Calculated properties

non-crystalline SiCN hydrogenated to 39 at.% H (cell formula Si36N22C28H54), reaction Si-H + HBr → Si-Br + H2 of one molecule with one Si-H bond, at one 1.49 Å bond picked as typical, with the attacked Si bonded to 2 H and 2 C, and the leaving H to 1 Si / PBE0-D3(BJ) on r2SCAN+rVV10 geometries (remark: not checked against measurements; the glass is a bond-switching model) / E(pre-reaction complex) − E(empty glass) − E(free molecule): -0.44 eV